Calculated properties

DFT-LDA predicts that a two-dimensional (2D) nanosheet of 12H-CdI<sub>2</sub> [P-3m1] (2 monolayers) has an IP of 6.13 eV.
HLE16 predicts that Ra<sub>2</sub>TeF<sub>2</sub> (100) [I4/mmm] (t<sub>film</sub> = 8.9 Å) has an IP of 2.88 eV.
DFT-LDA predicts that Ga<sub>3</sub>Al<sub>2</sub>P<sub>4</sub>Sb (010) [Imm2] (t<sub>film</sub> = 4.0 Å) has an IP of 4.87 eV.
HSE06 hybrid DFT predicts that a two-dimensional (2D) nanosheet of In<sub>2</sub>S<sub>2</sub>Se has an IP of 7.12 eV.
rVV10 gives a two-dimensional (2D) nanosheet of SnGeTe<sub>2</sub> [Pmc2<sub>1</sub>] (2 monolayers) (remark: doubtful: the cells may differ in a second way, such as a distortion that only some of them made, so their differences needn't come from the stated change) an IP of 4.20 eV.
r2SCAN+rVV10 predicts that the (001) face of Rb<sub>2</sub>VSe<sub>5</sub> (rubidium vanadium selenide) [C2] (t<sub>film</sub> = 14.8 Å) (remark: not the ground state) has an IP of 4.29 eV.
HSE06 hybrid DFT gives a two-dimensional (2D) nanosheet of UO<sub>2</sub>Br an IP of 7.79 eV.
optB88-vdW gives a two-dimensional (2D) nanosheet of TlNbOBr<sub>4</sub> [C2] (1L) an IP of 7.01 eV.
r2SCAN meta-GGA predicts that the (100) face of Na<sub>3</sub>AuO<sub>2</sub> (sodium gold oxide) [P4<sub>2</sub>/mnm] (t<sub>film</sub> = 14.5 Å) has an IP of 3.65 eV.
DFT-LDA gives a two-dimensional (2D) nanosheet of CaMgP<sub>2</sub>Se<sub>6</sub> [R3] (3 monolayers) an IP of 6.37 eV.
GGA-PBEsol predicts that Ga<sub>4</sub>N<sub>2</sub>PAs (010) [Cm] (t<sub>film</sub> = 7.1 Å) has an IP of 5.16 eV.
WC gives the (001) face of KAs (potassium arsenide) [P2<sub>1</sub>2<sub>1</sub>2<sub>1</sub>] (t<sub>film</sub> = 11.5 Å) an IP of 1.55 eV.
HSEsol predicts that the (11-20) surface of Pb3SnO6 [R-3] (11.9 Å film) has an IP of 5.83 eV.
GGA-PBEsol predicts that the (001) face of SnGe<sub>2</sub> (tin germanide) [Imma] (H-capped slab of thickness 12.0 Å) has an IP of 4.13 eV.
GGA-PBEsol gives the (010) face of Sr<sub>3</sub>RuC<sub>4</sub> (strontium ruthenium carbide) [C2/m] (t<sub>film</sub> = 7.5 Å) an IP of 1.05 eV.
GGA-PBEsol predicts that Cd<sub>3</sub>Zn<sub>2</sub>SeTe<sub>4</sub> (010) [Imm2] (t<sub>film</sub> = 8.8 Å) has an IP of 5.20 eV.
PBEsol+D3(BJ) predicts that the (010) surface of RbCaBrI2 [P21/m] (9.2 Å film) has an IP of 5.74 eV.
HSE06 hybrid DFT predicts that a thin film exposing the (100) face of CaMgSb<sub>2</sub> (calcium magnesium antimonide) (t<sub>film</sub> ≈ 9 Å, surface ∥ parent {100}_tet) has an IP of 3.90 eV.
r2SCAN meta-GGA predicts that the (001) face of BiInSe<sub>3</sub> (bismuth indium selenide) [Pnma] (t<sub>film</sub> = 13.5 Å) has an IP of 5.76 eV.
HSE06 hybrid DFT predicts that a two-dimensional (2D) nanosheet of AlSiTe [R-3m] (2 monolayers) has an IP of 5.06 eV.
GGA-PBEsol gives the (11-20) surface of Ga5N2P2Sb [R3m] (5.5 Å film) an IP of 4.56 eV.
r2SCAN+rVV10 predicts that a two-dimensional (2D) nanosheet of h-BN [P6<sub>3</sub>/mmc] (1L) has an IP of 6.04 eV.
GGA-PBEsol predicts that Ag<sub>3</sub>PTe<sub>4</sub> (100) [Pmn2<sub>1</sub>] (t<sub>film</sub> = 8.6 Å) has an IP of 4.64 eV.
HSEsol gives a two-dimensional (2D) nanosheet of HgTeSe<sub>2</sub> [C2/m] (1L) an IP of 5.95 eV.
HSE12s predicts that Ba<sub>2</sub>GeO<sub>2</sub>Te<sub>2</sub> (110) [P2<sub>1</sub>/m] (t<sub>film</sub> = 9.3 Å) has an IP of 3.46 eV.
BEEF-vdW gives β-BaZrF<sub>6</sub> (110) (t<sub>film</sub> = 9.5 Å) an IP of 8.64 eV.
PBEsol+SOC gives the (11-20) face of SrRhF<sub>6</sub> (strontium rhodium fluoride) [R-3m] (t<sub>film</sub> = 3.6 Å) an IP of 7.07 eV.
HSE06 hybrid DFT gives Ga<sub>3</sub>AlPAs<sub>3</sub> (11-20) [P3m1] (t<sub>film</sub> = 7.9 Å) an IP of 5.81 eV.
HSE06 hybrid DFT predicts that the (010) face of CaScAuTe<sub>3</sub> (calcium scandium gold telluride) [P2<sub>1</sub>/m] (t<sub>film</sub> = 10.3 Å) has an IP of 4.83 eV.
HSE06 hybrid DFT predicts that Ge<sub>4</sub>Si (001) [I4<sub>1</sub>/amd] (H-capped slab of thickness 14.0 Å) has an IP of 4.93 eV.
HSE06 hybrid DFT gives the (010) surface of Pb2CdSe2Te [Immm] (12.1 Å film) (remark: doubtful: this k-mesh is coarse for a metal) an IP of 4.59 eV.
HSE06 hybrid DFT gives a (11-20) film of Ca2SF2 (about 10 Å thick (on the ordered crystal's own axes), with Pb for the outermost Ca) an IP of 5.47 eV.